Calculated properties

With r2SCAN+D3(BJ), we obtain for LiCdCl3 in Cmc2_1, No. 36 an energy of formation of -1.65 eV per atom. With SevenNet-l3i5 (machine-learned potential), we obtain for MoRu6Co3 in P3m1, No. 156 (+3% biaxial strain in the (10-10) plane) a volume of 13.8 Å³ per atom. With LDA, we obtain for Ti5S4Se6 in C2/m (on the lattice of Hf5S4Se6) (remark: doubtful: the gap is so narrow that the bands may be crossed or inverted) a calculated band gap of 0.07 eV. Calculations on FeSc2Si2 in Immm with HSE06 yield an energy of formation of -0.51 eV per atom. Calculations on WAlO4 in Cmmm, No. 65 (-1.5% uniaxial strain along [010]) with LDA yield a calculated band gap of 0.00 eV. With PBEsol, we obtain for MgAs4O8 in P-1, No. 2 (remark: doubtful: it relaxed to a cell whose proportions differ from the given one's by over 8%) a mean electron mass of 1.09 electron masses. Calculations on Li3AsS3Te in R3m, No. 160 with PBEsol yield a mean electron mass of 0.66 electron masses. With HSE06, we obtain for Ni2PdCuSn4 in P-3m1 a volume of 18.1 Å³ per atom. Calculations on Ti7Ni6 in R-3m, No. 166 (+0.75% biaxial strain in the (0001) plane) with HSE06 (remark: doubtful: the cell's symmetry or starting geometry may have kept it from a lower structure) yield a density of states within about 0.4 eV of the Fermi level of 0.895 states/eV per atom, an energy relative to the unstrained cell of 5.634 meV/atom and a mean in-plane stress, positive in tension of 1.958 GPa. With r2SCAN, we obtain for Ag2LaYS4 in I-4m2, No. 119 an energy of formation of -1.55 eV per atom. Calculations on Ru5Ir in Amm2, No. 38 with PBEsol yield a density of 14.37 g/cm³, a mean distance to the nearest neighbour of 2.635 Å, a lattice constant a of 4.264 Å, a lattice constant b of 2.696 Å, a lattice constant c of 14.02 Å and a mean distance from the Ru site to its 12 nearest neighbours of 2.667 Å. With PBEsol, we obtain for Pb5STe2Se2 in Imm2 a calculated band gap of 0.19 eV. Calculations on CaBeAsH in P3m1, No. 156 with TASK yield a hole mass (harmonic mean over directions) of 0.662 m_e. With SCAN, we obtain for hexagonal ε-NbN (at 1.5 GPa) a calculated band gap of 0.00 eV. In experiments on NbN (δ, cubic, Fm-3m) at ambient pressure, the band gap is 0 eV (a metal, no gap). Calculations on PdAuIn2 in P-3m1, No. 164 with r2SCAN yield a bulk modulus of 95 GPa. With PBEsol, we obtain for LiLa2RuO6 in P2_1/c, No. 14 (+1.2% biaxial strain in the (001) plane) (remark: doubtful: the gap is so narrow that the bands may be inverted) a mean electron mass of 1.38 electron masses.